First-principles data

| crystal | symmetry | case | theory | remark | result |
|---|---|---|---|---|---|
| reaction WOCl4(g) + 4 SiH2Cl2(g) → WSi2(s) + SiCl4(g) + SiCl3OH(g) + H2(g) + 5 HCl(g) | - | - | optB88-vdW//rev-vdW-DF2 | this method missed its lab check, putting depositions too far uphill | reaction energy (electronic) 0.71 eV; ΔG$_{rxn}$ (200 °C, each gas at 1 bar) -0.79 eV; ΔG$_{rxn}$ (300 °C, each gas at 1 bar) -1.10 eV; ΔG$_{rxn}$ (400 °C, each gas at 1 bar) -1.41 eV |
| e + SbS → Sb+ + S- + e (ion-pair production, gas phase) | - | - | r2SCAN-D4//ωB97X-D3(BJ) | not checked against measurements; an atom's spin-orbit lowering may be too small | minimum energy thermochemically required for the reaction at 0 K 10.46 eV |
| a-InGaZnO (In:Ga:Zn = 1:4:1) | - | In atom (bonded to 5 O at 2.03 to 2.52 Å), melt-quench model no. 1, without defects | r2SCAN | such values missed their lab check, which had only other elements; a learned potential made the glass | ¹¹⁵In nuclear quadrupole coupling constant (C_Q) -245 MHz; asymmetry η$_{Q}$ of the quadrupole coupling tensor 0.75 |
| gaseous CuClBr | - | name: bromochlorocopper | PBE0-D3(BJ)//ωB97X-D3(BJ) | not checked against measurements | adiabatic ionization energy (AIE) including structural rearrangement of the cation 10.28 eV |
| a-InGaZnO (In:Ga:Zn = 2:1:1) | - | O atom (bonded to 2 Ga and 1 Zn; 2.66 Å from the defect) at interstitial H (charge -1; as H on metal; nearest metals Zn at 1.7 Å, Zn at 1.8 Å, In at 2.1 Å, In at 3.1 Å and In at 3.3 Å) | LAK on r2SCAN geometries | such values missed their lab check; a learned potential made the glass; usually not the lowest form at this charge | C_Q(¹⁷O) 5.14 MHz |
| low-density a-InGaZnO$_{4}$ (ρ = 5.53 g/cm³) | - | O atom (neighbours In at 2.03 Å (which has 6 O), In at 2.04 Å (5 O), In at 2.19 Å (5 O)), undefected host, quenched structure no. 4, broadening width 1 eV, energies corrected to reproduce the experimental peak in ZnO | LAK with a full core hole on r2SCAN geometries | such values missed their lab check; a learned potential made the glass | photon energy of the 5th of 5 absorption maxima at the oxygen K edge 545.3 eV |
| MoO2Cl2 adsorbed on Si-terminated hexagonal MoSi2(10-11) | - | - | optB88-vdW//rev-vdW-DF2 | the same calculation in rev-vdW-DF2 missed its lab check | binding energy to the surface (negative if bound) -3.32 eV; formation energy relative to Mo(s), HCl(g), H$_{2}$O(g) and H$_{2}$(g) -4.16 eV |
| reactant complex (RC) for Si(CH$_{3}$)$_{3}$(OCH$_{3}$) + SiF(OSiH$_{3}$)$_{3}$ → SiF(CH$_{3}$)$_{3}$ + Si(OCH$_{3}$)(OSiH$_{3}$)$_{3}$ in the gas phase | - | singlet; second reactant: a molecular model of a fluoride; surface modeled: silica | PBE0-D3(BJ)//ωB97X-D3(BJ) | not checked against measurements | enthalpy relative to the separated reactants at 298 K -27.8 kJ mol⁻¹ |
| MeSH adsorbed on bare CoSi2(111), ending in a Si-Co-Si trilayer | - | molecularly adsorbed at 0.91 per nm² | r2SCAN+rVV10 | - | deformation energy of the substrate 0.37 eV; E$_{def}$(adsorbate) 0.02 eV; interaction term of the adsorption energy, with adsorbate and surface in their deformed geometries -1.53 eV; nonlocal dispersion contribution to the adsorption energy -0.28 eV; ΔZPE of adsorption 0.06 eV; highest adsorbate harmonic frequency 3146 cm⁻¹ |
| rutile-phase TiO$_{2}$ containing 2 Al in place of Ti and 1 vacant O site per 8 formula units | - | film orientation: (101), in-plane lattice: clamped to IrO$_{2}$, space group: P1, configuration: lowest in energy found | DD-PBE0 on r2SCAN+rVV10 geometries | not checked against measurements | calculated band-gap energy 3.8 eV |
| Ir adatom on Si-precovered Ir(111) (16.5 Si/nm²) | - | slab area 1.03 × 10⁻¹⁴ cm² per cell | r2SCAN+rVV10//rev-vdW-DF2 | the same calculation in rev-vdW-DF2 missed its lab check on clean surfaces; the surface itself rearranges; the layer has a lower arrangement that the search missed; the layer is metastable | formation energy, Ir(s) reference -0.86 eV; E$_{ads}$ − E$_{ads}$(clean surface), positive if weaker -2.80 eV |
| TiTaN2 | I41/amd | Co on Ti's site, an ordered alloy | r2SCAN | not checked against measurements | solution energy of Co relative to bulk Co and bulk Ti 3.12 eV |
| zincblende SiGe | F-43m | Cu substitutional on Si, alloy with ordered site occupancies, energetically preferred defect structure taken separately for each charge | HSE06 | the spin is unsure; it may have changed its form; not checked against measurements | (0/-1) charge transition level above the VBM at -1% strain under uniaxial stress along [110], most favorable defect orientation 0.288 eV; (0/-1) charge transition level above the VBM at +1% strain under uniaxial stress along [110], most favorable defect orientation 0.285 eV |
| densified non-crystalline SiO$_{2}$ | - | one N2 molecule, passing through a ring of 9 Si and 9 O at one periodic cell's bottleneck, centred 2.12 Å from the nearest atom of the undisturbed structure, closest contact 2.42 Å between N of the gas and O of the glass | r2SCAN+rVV10 | not checked against measurements; the glass is a bond-switching model | permeation activation energy E$_{P}$ (maximum along the most favorable pathway through the glass, measured from the free gas) 2.02 eV; overall diffusion barrier along the optimal minimum-energy path (MEP) through the glass, referenced to the lowest-energy site 1.99 eV; permeation-barrier zero-point correction ΔE$_{ZPE}$ 0.07 eV |
| clean Ru(0001) | - | reaction [C2H5S]* + HfCl4 → Cl* + [C2H5S]HfCl3 at a full inhibitor layer of ethanethiol (bound by EtSH → C2H5S* + ½ H2; 6.3 per nm²), lateral cell area 1.57 nm², under 10 Pa of gas | transition-state theory on r2SCAN+rVV10 | not checked against measurements; from a constrained structure, not a true saddle; with estimated vibrations | Arrhenius activation energy of the surface reaction starting from the adsorbed state at 250 °C 1.65 eV; log10 of the first-order pre-exponential factor for reaction of the adsorbed species in s⁻¹ at 250 °C 12.0; common logarithm of the forward reaction rate coefficient (per second, from the adsorbed state) at 250 °C -3.9; decadic logarithm of the reaction probability per incident molecule at 250 °C -17.4 |
| reaction Ti(CH3CH(CH2)CH3)CpCl2* → Ti(CH3C(CH2)CH3)CpCl2* + H* on Al-terminated γ-TiAl(110) | - | - | optB88-vdW//rev-vdW-DF2 | the same calculation in rev-vdW-DF2 missed its lab check; the barrier may be too low, as DFT didn't follow the whole path; the barrier may be far too high, as the path may not begin at the reactant's lowest pose | reaction barrier measured from the adsorbed reactant 0.90 eV |
| O at the coincidence interface of Mo(110) with N-terminated WC-type TaN(0001) | - | one solute atom per 1.05 nm², matched at 15:14 surface cells, rotated by 0.4°, TaN strained by 1.4% and -0.7% | r2SCAN | not checked against measurements; an idealized interface, with no sites tried inside the TaN | segregation energy at the most stable site, relative to an interstitial site in bulk Mo (negative = favorable segregation) -2.38 eV |
| amorphous ternary oxide containing indium and gallium in a mole ratio of 1 to 2 | - | O atom (of a hydroxyl; neighbours In at 2.16 Å (which has 6 O), In at 2.20 Å (5 O), Ga at 2.26 Å (6 O); H at 0.989 Å; 0.99 Å from the defect) at interstitial H (charge +1; as a hydroxyl; nearest metals Ga at 2.3 Å, In at 2.5 Å, In at 2.5 Å, Ga at 2.7 Å and Ga at 2.9 Å) | r2SCAN ΔSCF | a learned potential made the glass; without the cell's charged background, about 0.2 eV higher per unit of positive charge | O 1s core-level shift (CLS) from the mean O binding energy in the pristine film 1.20 eV |
| a-InGaZnO (In:Ga:Zn = 1:1:2) | - | Zn atom (bonded to 4 O at 1.89 to 2.03 Å), melt-quench model no. 2, without defects | LAK on r2SCAN geometries | such values missed their lab check; a learned potential made the glass | ⁶⁷Zn quadrupole coupling C_Q (eQV_zz/h) -22.7 MHz |
| Pca2_1 ZrO$_{2}$ (001) slab in vacuum (3 cation layers) | - | polar axis along c, clean surfaces, labeled by the as-cut polarization | one-shot HSE06 on r2SCAN+rVV10 orbitals and geometries | not checked against measurements; the film left that phase as it relaxed, and what it became depends on the search; the k-mesh can miss a band edge | ionisation energy of the positively polarised face 8.22 eV; VBM depth below the vacuum level of the negative polar face 8.23 eV; P+ surface electron affinity 2.76 eV; electron affinity of the negative polar surface 2.78 eV; calculated band-gap energy (counting any surface states) 5.5 eV |
| gaseous IrOI2 | - | name: diiodooxoiridium | ωB97M-V without VV10//ωB97X-D3(BJ) | not checked against measurements | rotationally averaged electronic polarisability in the static limit 17.1 Å3 |
| CaIn | I4/mmm | at the r2SCAN equilibrium geometry | PBEsol | - | ρ₀λ product along a (constant mean free path approximation) 34.8 ×10⁻¹⁶ Ω m²; (ρ₀λ)_c, constant mean free path 11.1 ×10⁻¹⁶ Ω m²; ρ$_{0λ}$ from the directionally averaged conductivity in the constant-mean-free-path approximation 20.3 ×10⁻¹⁶ Ω m² |
| dissociation of adsorbed PH$_{2}$ into adsorbed PH and adsorbed H on the Ru/Si-terminated (110) surface of CsCl-type RuSi | - | - | harmonic transition-state theory on RPBE//rev-vdW-DF2 | - | log10(k$_{1}$/s⁻¹), forward step, T = 200 °C 5.1; log10(k$_{1}$/s⁻¹), forward step, T = 300 °C 6.5; log10(k$_{1}$/s⁻¹), forward step, T = 400 °C 7.4; log10 of the reverse reaction rate per site in s⁻¹ at unit coverages and 300 °C 8.9 |
| the second transition state in the aqueous cleavage of the Si-O bond of Si(OH)3-OH by HF | - | no further explicit waters, etchant at 1 mol/L, associative path; at this point: Si-O breaks | ωB97M-V/SMD//B3LYP-D4 | - | Si-O Wiberg bond order (bond to the leaving group) 0.23; central Si atomic charge (IAO) 1.96 e; leaving O atom charge (IAO) -0.71 e |
| a-InGaZnO (In:Ga:Zn = 4:2:3) | - | In atom (bonded to 5 O; to 6 O without the defect; 2.56 Å from the defect) at an O vacancy holding two H (charge 0; as two H on metals; the missing O was bonded to 4 In; nearest metals In at 2.1 Å, In at 2.2 Å, In at 2.6 Å, In at 2.6 Å and In at 3.3 Å) | r2SCAN | such values missed their lab check, which had only other elements; a learned potential made the glass; the sign means little, as η is near 1 | ¹¹⁵In nuclear quadrupole coupling constant (C_Q) -285 MHz; asymmetry η$_{Q}$ of the quadrupole coupling tensor 1 |
| 2-atom indium cluster on the (0001) surface of cobalt | - | best structure from the search, no reaction with the substrate | RPBE | the same calculation in r2SCAN+rVV10 missed its lab check | cluster binding energy per atom vs. separated adatoms on the surface (positive = bound) 0.01 eV; dissociation energy for loss of one atom as an isolated adatom 0.03 eV; per-atom atomization energy of the supported cluster, to free atoms and the bare surface 2.43 eV |
| surface-fluorinated rutile-type SnO$_{2}$(110) with an areal F density of 9.3 nm⁻² | - | reaction Sn(acac)2* + 2 F* → Sn vacancy + SnF2(acac)2(g) at a top Sn atom (originally bonded to 5 O and 1 F), periodic surface cell, 1.29 nm² in area | HSE06-D3(BJ)//r2SCAN+rVV10 | not checked against measurements; a state may be metastable; sensitive to the slab's thickness | etch product desorption energy 3.77 eV |
| gas-phase dissociation NiCl2(py)⁺ → NiCl(py) + Cl⁺ | - | py: pyridine | ωB97M-V//ωB97X-D3(BJ) | not checked against measurements; a ground state's spin is unsure; spin-contaminated; an electronic state is unsure | 0 K dissociation energy 6.81 eV |
| clean W(110) | - | tricarbonyl(cycloheptatriene)molybdenum adsorbed on a full inhibitor layer of 3-hexyne (bound by hexyne → C6H9* + ½ H2; 3.4 per nm²), 1.48 nm² of surface per supercell | transition-state theory on r2SCAN+rVV10 | not checked against measurements; with estimated vibrations | Arrhenius E$_{des}$ for intact molecular desorption at 250 °C 0.51 eV; log10 of the pre-exponential for desorption of the adsorbed molecule without reaction, in s⁻¹, at 250 °C 17.9; log10[k$_{des}$,mol (s⁻¹)] at 150 °C 11.8; log10[k$_{des}$,mol (s⁻¹)] at 250 °C 13.0 |
| (dimethylamino)silane on clean Al(111) | - | molecularly adsorbed at 0.91 per nm² | r2SCAN+rVV10 | - | shortest N-Al bond length between adsorbate and surface 2.21 Å; largest change in d(Si–N) from the free to the adsorbed molecule 0.081 Å; largest change in d(C–N) from the free to the adsorbed molecule 0.037 Å |
| MgO:Be (rock salt, 1 Be_Mg in 16 f.u.) | - | (111) film at +2% biaxial strain, space group Cm, pseudocubic axes a ≤ b ≤ c | PBEsol on r2SCAN+rVV10 geometries | not checked against measurements | avg. O Born effective charge (BEC, aa component) -1.97 e; mean Born charge of oxygen in the b direction -1.98 e; mean O Born charge Z* parallel to the c axis -1.98 e |
| asymmetric 22.6° grain boundary (13 -11 3)/(7 13 -9) (Σ13) in fcc Rh | - | - | r2SCAN | not checked against measurements | γ$_{GB}$ 1.33 J/m^2 |